Calculated properties

Calculations on the Al adatom on Al-terminated D513 Ni2Al3(0001) (unreconstructed, termination with the lowest surface energy) with DFT-r2SCAN (remark: this method missed its lab check on pure metals' adatoms; uses lower magnetic states in which it wasn't relaxed; this ideal face wouldn't be stable in equilibrium) yield a migration barrier of 0.73 eV.

Calculations on interstitial O at the metastable form of the coincidence interface of Al-terminated θ-CuAl2(001) with N-terminated WC-type TaN(0001) (one solute atom per 1.08 nm², matched at 3:15 surface cells, rotated by 15°, TaN strained by 0.1% and -3.7%) with DFT-PBEsol (remark: the same calculation in r2SCAN missed its lab check; an idealized interface, with no sites tried inside the TaN; the clean interface may be only metastable; a lower structure may exist; the fracture surfaces are metastable; the conductor would break within itself first) yield a Rice-Wang change in the work of separation per solute atom (negative if embrittling) (solute on the TaN fracture surface) of 1.27 eV.

Calculations on interstitial B in monoclinic HfO2 (P21/c) (net spin 0 μB at charge +3 and 1 μB at charge +2, in a metastable form at charge +2) with HISS (remark: one charge is never the lowest (negative U); such values missed their lab check) yield a relaxation energy (charge +3, from the geometry of charge +2) of 1.25 eV, a Huang Rhys factor (charge +3, from the geometry of charge +2) of 36, an effective phonon energy (charge +3, along the +3/+2 configuration coordinate) of 29 meV and an effective phonon energy (charge +2, along the +3/+2 configuration coordinate) of 27 meV.

With LDA + Kubo-Greenwood on PBEsol geometries, we obtain for C atoms randomly occupying interstitial sites in Co (cobalt) (P63/mmc) (12.0 for every 100 sites of the host lattice, starting from ferromagnetic order, stationary atoms, mean over transport directions) (remark: not checked against measurements; functionals differ widely on it) a residual resistivity of one spin channel alone (spin parallel to the starting moments) of 65 μΩ cm and a residual resistivity of one spin channel alone (spin antiparallel to the starting moments) of 120 μΩ cm.

Calculations on a Ti dopant on an Al site in 2H-aluminum nitride (charge +1, atom: Al with 4 N at 1.88 to 1.92 Å, 3.1 Å from the defect) with HSE06 ΔSCF on r2SCAN geometries (remark: such values missed their lab check, which had only other elements) yield a core-level Al 2p binding-energy shift (relative to the perfect crystal) of 0.58 eV.

Calculations on the gas-phase ion-pair formation e⁻ + Zr(NEtMe) → Zr⁻ + NEtMe⁺ (rearranged) + e⁻ with B2GP-PLYP-D3(BJ)//ωB97X-D3(BJ) (remark: not checked against measurements; a ground state's spin is unsure; an atom's spin-orbit lowering may be too small) yield a thermochemical threshold energy at 0 K of 8.49 eV.

Calculations on a 4-layer stack of MoSe2 in AbA CaC AbA BaB stacking (sites lettered from the bottom, anions in capitals) with optB86b-vdW (remark: not checked against measurements) yield a valence band maximum relative to the vacuum above of -5.225 eV and a conduction band minimum relative to the vacuum above of -4.259 eV.

Calculations on the reaction CH2NH* → CH2* + NH* on Mo(111) with RPBE//rev-vdW-DF2 yield an activation barrier from the adsorbed reactant of 1.04 eV and an energy of the transition state relative to the gas-phase reactant of -0.56 eV.

With RPBE//r2SCAN+rVV10, we obtain for the reaction SiH2* → SiH* + H* (decomposition of an adsorbed fragment; the group's H moves to a surface Si atom that is bonded to its site) bridging neighbouring atoms of two dimers in one row (Si and Ge) on otherwise clean Si(001)-2×1 (2.36 nm² cell) (remark: r2SCAN+rVV10 missed its lab check on barriers; a state with two lone dangling bonds may have a lower, spin-polarized form) an activation barrier of 0.74 eV and a reverse barrier of 0.76 eV.

Calculations on interstitial H (charge 0; as H on metal; nearest metals Zn at 1.8 Å, Zn at 1.8 Å, In at 3.6 Å, In at 3.6 Å and Zn at 3.6 Å) in a-InZnO (In:Zn = 1:1) with HSE06 on r2SCAN geometries (remark: not checked against measurements; a learned potential made the glass; this form is never the stable one in HSE06) yield a standard deviation of the whole ESR pattern from In, Ga and H hyperfine splittings of 16.8 mT, a standard deviation of the whole ESR pattern from In, Ga and H hyperfine splittings (without the nucleus that adds most) of 3.5 mT and a participation ratio of the spin (as a share of a cell of about 160 atoms) of 0.036.

Calculations on the gas-phase dissociation Cu(OH)(Me-amd)⁺ → Cu(OH) + Me-amd⁺ (rearranged) (Me-amd: N,N'-dimethylacetamidinato) with ωB97M-V//ωB97X-D3(BJ) (remark: not checked against measurements; a ground state's spin is unsure) yield a dissociation energy at 0 K of 3.34 eV.

Calculations on thermal AB-cycle ALD of MoSi2 (A = MoI4, B = Si3H8) on Si-terminated tetragonal MoSi2(112) (doses: 10 Pa for 2 s then 100 Pa for 10 s, with 5 s purges) with a mean-field microkinetic model on r2SCAN+rVV10//rev-vdW-DF2 (worse than guessing on published processes) (remark: this model missed its lab check; growth from the precursor alone may be false; some by-products' volatility is assumed; saturation is unsure, as dense layers rebuild the surface; no growth of MoSi2; that may be false, as this functional puts deposition too far uphill; not yet steady) yield a net Mo growth per cycle (100 °C) of 0.022 atoms/nm² and a net Si growth per cycle (100 °C) of -0.011 atoms/nm².

With rev-vdW-DF2, we obtain for the reaction AlH2(acac)* → AlH(acac)* + H* on Ir(111) (acac: acetylacetonate) a Al-H distance in the transition state (breaking bond) of 2.65 Å, a magnitude of the transition state's imaginary frequency (rigid slab) of 48 cm-1, a net Bader charge on the adsorbate in the transition state of 1.10 e and a zero-point correction to the forward barrier of -0.06 eV.

With B3LYP-D4/C-PCM, we obtain for the transition state in the aqueous oxidation of the Ge-H bond of GeH(SiH3)2-H (a cluster model of SiGe) by peracetic acid (3 further explicit waters, etchant at 1 mol/L, one-step oxidation; at this point: Ge-O forms, H-O forms, Ge-H breaks, O-O breaks and 2 H transfers) a Ge-H distance (bond to the leaving group) of 1.638 Å, a magnitude of the imaginary frequency of 776 cm-1, a Ge-O distance (forming bond) of 3.015 Å and an angle between the forming bond and the bond to the leaving group of 5 degrees.

Calculations on a Zn atom (bonded to 4 O; 3.21 Å from the defect) at an O vacancy (charge +2; the missing O was bonded to 3 In and 1 Ga; nearest metals Ga at 2.2 Å, In at 2.3 Å, In at 2.4 Å, In at 2.5 Å and Zn at 3.2 Å) in amorphous In-Ga-Zn oxide (In:Ga:Zn = 3:1:2) with LAK on r2SCAN geometries (remark: such values missed their lab check; a learned potential made the glass) yield a quadrupole coupling C_Q of ⁶⁷Zn of 20.0 MHz.

With RPBE//rev-vdW-DF2, we obtain for C/NiSi(111) adlayer system with atomic C on the mixed Ni/Si termination (slab area 1.16 × 10⁻¹⁴ cm² per cell) (remark: not checked against measurements; the surface itself rearranges) a mean formation energy per adsorbate (6.9 per nm², against CH4(g) and H2(g)) of 2.37 eV, a mean formation energy per adsorbate (8.6 per nm², against CH4(g) and H2(g)) of 2.43 eV, a mean formation energy per adsorbate (9.5 per nm², against CH4(g) and H2(g)) of 2.52 eV and a mean formation energy per adsorbate (10.4 per nm², against CH4(g) and H2(g)) of 2.58 eV.

With r2SCAN+rVV10, we obtain for Ca-substituted wurtzite ZnO (25% cation-site substitution) (film orientation (0001), -1% biaxial strain, single quasi-random Zn36Ca12O48 supercell, mono-domain) a clamped-ion piezoelectric constant e33 of -0.58 C/m², an internal-strain part of the piezoelectric constant e33 of 2.26 C/m² and a clamped-ion elastic constant C33 of 261 GPa.

Calculations on the reaction AlH2(Me-amd)* → AlH(Me-amd)* + H* on Al/Sc-terminated Al3Sc(111) (Me-amd: N,N'-dimethylacetamidinate) with optB88-vdW//rev-vdW-DF2 (remark: the same calculation in rev-vdW-DF2 missed its lab check; no saddle, as the path falls straight to the products; the top lies below the separated reactants or products) yield an energy of the proposed path's top above the adsorbed reactant of -0.04 eV and an energy of the proposed path's top relative to the gas-phase reactant of -1.53 eV.

Calculations on a free-standing 4.05 nm thick (110) film of Cu (Fm-3m) (32 atomic layers) with DFT-r2SCAN yield a relaxed interlayer spacing (layers 1 and 2 from the top) of 1.140 Å, a relaxed interlayer spacing (layers 2 and 3 from the top) of 1.317 Å and a relaxed interlayer spacing (layers 3 and 4 from the top) of 1.254 Å.

Calculations on the gas-phase reaction Si(CH3)2(N(CH3)2)2 + SiH3NHSiH3 → Si(CH3)2(N(CH3)2)(N(SiH3)2) + HN(CH3)2 (second reactant: a molecular model of an imide bridge; surface modeled: silicon nitride) with transition-state theory with Eckart tunneling on PBE0-D3(BJ)//ωB97X-D3(BJ) (remark: not checked against measurements) yield a log10 of the rate constant in cm³ molecule⁻¹ s⁻¹ (100 °C, high-pressure limit) of -32.0, a log10 of the rate constant in cm³ molecule⁻¹ s⁻¹ (200 °C, high-pressure limit) of -28.8, a log10 of the rate constant in cm³ molecule⁻¹ s⁻¹ (300 °C, high-pressure limit) of -26.7 and a log10 of the rate constant in cm³ molecule⁻¹ s⁻¹ (400 °C, high-pressure limit) of -25.1.

Calculations on a 2-atom molybdenum cluster supported on bare β-Si3N4(0001) (prior to any reaction with the substrate) with HSE06+D3(BJ)//r2SCAN+rVV10 (remark: the same calculation in r2SCAN+rVV10 missed its lab check; an atom lies within the surface; the program warned about an electronic state; the surface is metastable, as it has a lower form; the flat form isn't level) yield an energy of the heaped or upright form less the flat-lying form of -0.34 eV.

Calculations on a complex of C in an interstitial position and In on a lattice site in diamond cubic silicon (charge 0, spin 1/2, about Cs symmetry, nucleus: Si with 4 Si at 2.33 to 2.36 Å, 3.41 Å from the atom with the most spin, mean of 2 alike) with PBEsol on HSE06 geometries (remark: sensitive to the k-mesh; the isotropic part lacks core polarization) yield an isotropic ²⁹Si hyperfine coupling a of -16.1 MHz and an axial ²⁹Si hyperfine coupling b (A∥ = a + 2b) of -4.40 MHz.

Calculations on gaseous IrCl2⁺ (quintet, cation of: iridium dichloride) with ωB97M-V//ωB97X-D3(BJ) (remark: the singlet is spin-contaminated, so the true gap may differ much) yield an electronic energy of the singlet relative to the quintet of 0.41 eV.

Calculations on the (43-74) twin boundary in hcp Ru with DFT-PBEsol (remark: not checked against measurements; a lower structure may exist; may depend on the cell's size) yield a work of separation of 5.48 J/m².